First-principles data

When the etch step (*Ge)SiBr3 + HF(g) → *GeH + SiBr3F(g) (HF breaking the last Si-Ge back bond) on (111)-oriented germanium in which every top surface atom carries one H atom (1.25 nm² supercell) is calculated with r²SCAN+rVV10, the Si-F distance at the transition state (a bond that the reaction forms) is 1.86 Å, the Ge-H distance at the transition state (a bond that the reaction forms) is 1.79 Å, the scissile F–H bond length in the transition structure is 1.24 angstrom, the scissile Si–Ge bond length in the transition structure is 2.74 angstrom and the lower bound for the imaginary wavenumber at the transition state is 946 cm-1. We ran r²SCAN+rVV10 on the etch step (*NH)2(*O)Si(OH) + HF(g) + H2O(g) → (*NH)2SiF(OH) + *OH + H2O(g) (HF breaking the Si-O back bond, with H2O as the proton's relay) on a-Si2N2O with coverages of 1.7 nm⁻² for NH2, 3.4 nm⁻² for OH and 3.4 nm⁻² for NH (reacting Si: initial d(Si-O) = 1.62, 1.66 Å, d(Si-N) = 1.70, 1.73 Å, 1.66 Å bond broken, 1.18 nm² supercell) (remark: one patch of a glass that a learned potential made; one site of one small amorphous model; the surface is metastable, as it has a lower form) and found that its Si-F distance at the transition state (a bond that the reaction forms) is 1.75 Å, its O···H distance in the TS, shorter of the two bonds that form is 0.99 angstrom, its O-H distance at the TS (longer of the two bonds formed) is 1.29 angstrom, its scissile F–H bond length in the transition structure is 1.61 angstrom, its scissile O–H bond length in the transition structure is 1.18 angstrom and its scissile Si–O bond length in the transition structure is 1.86 angstrom. We ran r²SCAN+rVV10 on the etch step (*O)Si(CH3)3 + HF(g) + H2O(g) → *OH + H2O(g) + SiF(CH3)3(g) (HF breaking the last Si-O back bond, with H2O as the proton's relay) on single-silanol-terminated (101) surface of α-cristobalite SiO2 with a hydroxyl density of 4.9 nm⁻² (1.63 nm² supercell) and found that its Si-F distance at the transition state (a bond that the reaction forms) is 1.90 Å, its O···H distance in the TS, shorter of the two bonds that form is 1.04 angstrom, its O-H distance at the TS (longer of the two bonds formed) is 1.19 angstrom, its scissile F–H bond length in the transition structure is 1.39 angstrom, its scissile O–H bond length in the transition structure is 1.23 angstrom and its scissile Si–O bond length in the transition structure is 1.86 angstrom.